First-principles data

r2SCAN+rVV10 gives the (012) surface of Ag2SbSe3 (Pnma) (remark: perhaps lowered by a distortion) a surface energy of 0.54 J/m2.